DFT results

GGA-PBEsol predicts that NbMoIr₂Co₄ [Amm2] has a longitudinal speed of sound in a polycrystal of 6.138 km/s, a transverse speed of sound in a polycrystal of 3.401 km/s and an elastic Debye temperature of 485.9 K.

N12 gives Nb6GaBi [Pm-3] (remark: doubtful: the cell is unstable against strain in DFT) a longitudinal speed of sound in a polycrystal of 5.075 km/s, a transverse speed of sound in a polycrystal of 2.470 km/s and an elastic Debye temperature of 315.6 K.

GGA-PBEsol gives MoMnIr₂ [P4/mmm] a longitudinal speed of sound in a polycrystal of 5.962 km/s, a transverse speed of sound in a polycrystal of 3.487 km/s and an elastic Debye temperature of 482.4 K.

PET-OMat-S (machine-learned potential) gives TaW₂Rh [Fm-3m] a longitudinal speed of sound in a polycrystal of 4.382 km/s, a transverse speed of sound in a polycrystal of 2.021 km/s and an elastic Debye temperature of 268.1 K.

SG4 gives PbTe₂ [Pa-3] a longitudinal speed of sound in a polycrystal of 2.309 km/s, a transverse speed of sound in a polycrystal of 0.665 km/s and an elastic Debye temperature of 67.96 K.

MACE-MPA-0 (machine-learned potential) predicts that ZrRuFeAl [F-43m] has a longitudinal speed of sound in a polycrystal of 6.068 km/s, a transverse speed of sound in a polycrystal of 3.406 km/s and an elastic Debye temperature of 457.1 K.

HSE gives Ba₃GeO [Pm-3m] a longitudinal speed of sound in a polycrystal of 3.833 km/s, a transverse speed of sound in a polycrystal of 2.295 km/s and an elastic Debye temperature of 240.7 K.

PET-MAD-S 1.6 (machine-learned potential) gives RbVN₂ [Fd-3m] (using the CsVN₂ cell parameters) a longitudinal speed of sound in a polycrystal of 6.357 km/s, a transverse speed of sound in a polycrystal of 3.284 km/s and an elastic Debye temperature of 417.8 K.